First-principles data

When a (112) slab of tetragonal KMoN₂ (I4̄2d) is calculated with r2SCAN meta-GGA, the surface energy is 0.67 J/m2.